Simulation summary

According to r²SCAN, rhombohedral BaO3Ti (remark: signs depend on the cell's orientation) has an ionic Pockels tensor component r33^ion of -21.2 pm/V, an ionic Pockels tensor component r51^ion of -16.9 pm/V, an ionic Pockels tensor component r13^ion of -9.74 pm/V and an ionic Pockels tensor component r22^ion of 3.10 pm/V.

At the r²SCAN level, CdPt3O6 in Cmmm shows an electron–LO-phonon coupling constant α_e of 0.832, a polaron binding energy for electrons of 28 meV, an electron polaron mass of 3.3 m_0 and an effective LO phonon energy ħω_LO of 33 meV.